First-principles data

When Nb2V3Mo2 (R-3m) is calculated with PBEsol, the elastic modulus C33 is 285.4 GPa, the elastic modulus C44 is 62.64 GPa, the Poisson's ratio νH in the Hill approximation is 0.388, the longitudinal sound velocity vl (polycrystalline) is 5.784 km s⁻¹, the aggregate shear-wave velocity VS is 2.479 km s⁻¹ and the θD from elastic constants is 338.9 K.
We ran PBEsol on Ti4PdCu (P4/mmm, No. 123) (constrained to the Zr4PdCu lattice) and found that its elastic modulus C33 is 56.14 GPa, its elastic modulus C44 is 43.63 GPa, its Poisson's ratio νH in the Hill approximation is 0.204, its longitudinal sound velocity vl (polycrystalline) is 4.061 km s⁻¹, its aggregate shear-wave velocity VS is 2.476 km s⁻¹ and its θD from elastic constants is 304.9 K.
When Nb2V3Mo (R-3m, No. 166) is calculated with PBEsol, the elastic modulus C33 is 312.3 GPa, the elastic modulus C44 is 66.17 GPa, the Poisson's ratio νH in the Hill approximation is 0.361, the longitudinal sound velocity vl (polycrystalline) is 6.131 km s⁻¹, the aggregate shear-wave velocity VS is 2.861 km s⁻¹ and the θD from elastic constants is 386.8 K.
We ran PBEsol on Ti2Cu2Co2ZnAl (P-4m2) (on the lattice of Ti2Ir2Co2ZnAl) and found that its elastic modulus C33 is 175.9 GPa, its elastic modulus C44 is 82.25 GPa, its Poisson's ratio νH in the Hill approximation is 0.331, its longitudinal sound velocity vl (polycrystalline) is 5.532 km s⁻¹, its aggregate shear-wave velocity VS is 2.781 km s⁻¹ and its θD from elastic constants is 394.5 K.